| formula | symmetry | case | method | remark | only stable charge state [e] |
|---|---|---|---|---|---|
| ZnInGaO4 | R3m | Y on Ga's site | hybrid DFT (HSE06) | a further charge may be stable | 0.00 |